Crystal & System & Functional & Calculated band gap [eV] \\
\hline
InCl3 & sheet, on the lattice of InBr3 & PW91 & 3.59 \\